When Cl substituting for N (Cl_N) in BN (space group F-43m, #216) (q = +1, 1 unpaired spin) is calculated with GGA-PBEsol (remark: rough, as it relaxed to another structure than r2SCAN's; that move may be an artifact of one k-point), the distance from Cl to B (the nearest B) is 1.85 Å and the distance from Cl to B (the 2nd to 4th nearest B) is 1.89 Å.